α-cristobalite SiO2(101) with 4.9 single silanols per nm², band of the bend of OH bonded to Hf and Si (one mode per cell) at the reacting site after the step O-HfCl3* + H2S → O-HfCl2(SH)* + HCl (earlier: HfCl4 binds at O-H and loses Cl as HCl), 1.6 nm² cell by rev-vdW-DF2 (remark: not checked against measurements; the product may have lower forms) → infrared intensity (per cell, field normal to the surface) 110 km/mol
Si(100)-(2×1), with one H on each dimer atom, band of the symmetric C-H stretch of CH3 bonded to Si (3 modes per cell) at the reacting site after the step Si-H* + SiMe3Cl → Si-SiMe3* + HCl, 1.2 nm² cell by rev-vdW-DF2 (remark: not checked against measurements; the product may have lower forms) → infrared intensity (per cell, field normal to the surface) 11 km/mol